Computed values

HSE06-D3(BJ)//r2SCAN+rVV10 run on a-SiO2 in the dried state (surface concentration of free OH: 1.4/nm²) with Si sites that are strained and exposed, reaction GeH4 → GeH3* + H* (opening one of the surface's Si-O bonds), 1.45 nm² periodic slab model (remark: r2SCAN+rVV10 missed its lab check on barriers; one patch of a glass that a learned potential made; the slab has a lower form) finished: transition-state energy relative to the adsorbed state = 0.61 eV, transition-state energy relative to the separated reactants = 0.20 eV
HSE06 on r2SCAN geometries run on a-InGaZnO4 at a low density of 5.53 g/cm³, In atom (bonded to 5 O; 3.99 Å from the defect) at interstitial H (charge +1; as a hydroxyl; nearest metals Zn at 2.5 Å, In at 2.6 Å, Zn at 2.6 Å, Ga at 2.7 Å and Zn at 2.9 Å) (remark: such values missed their lab check, which had only other elements; a learned potential made the glass; the structure isn't a minimum in HSE06; includes a lasting rearrangement of the glass) finished: indium-115 quadrupolar coupling C_Q = 272 MHz
r2SCAN+rVV10 run on a free-standing (001) film of 12 cation layers cut from polar orthorhombic (Pca21) HfO2, polar axis c, with 2 H2O taken up on each face and 1 × (H⁺ taken off on the positive face and H⁺ added on the negative face) per 26 Å² cell (remark: not checked against measurements) finished: mean cation–anion bond length in cation layer 7 (numbered from the positively polarized face) = 2.132 Å, mean cation–anion bond length in cation layer 8 (numbered from the positively polarized face) = 2.132 Å, mean cation–anion bond length in cation layer 9 (numbered from the positively polarized face) = 2.131 Å, mean cation–anion bond length in cation layer 10 (numbered from the positively polarized face) = 2.131 Å, mean cation–anion bond length in cation layer 11 (numbered from the positively polarized face) = 2.131 Å, mean cation–anion bond length in cation layer 12 (numbered from the positively polarized face) = 2.128 Å
HSE06 run on α-alumina (R-3c, No. 167), Pt(Al), chemical potentials referenced to the elemental phases (remark: a hybrid suits this metal reservoir poorly; not checked against measurements) finished: energy of formation for net charge -2 with the electron chemical potential at the VBM = 19.87 eV, energy of formation for net charge -3 with the electron chemical potential at the VBM = 26.00 eV